Calculated properties

compound & symmetry & functional & transverse speed of sound in a polycrystal [km/s] & elastic Debye temperature [K] \\
\hline
Li2Al2SiGe & P-4m2 & DFT (LDA) & 4.452 & 569.8 \\